Calculated properties

the monocation [Hg(C₅H₇O₂)(H₂O)₃]⁺ in water solution (roughly seesaw, singlet, ligand bound by 1 C; ligand, in any protonation state: acetylacetonate) was studied in B3LYP-D4/C-PCM with 12 explicit outer waters, where its dav(Hg–C_ligand) equals 2.156 Å, its ⟨r(Hg–OH2)⟩ equals 2.465 Å, its nHB donated to outer-shell waters equals 6 and its count of accepted hydrogen bonds from outer-sphere water equals 6.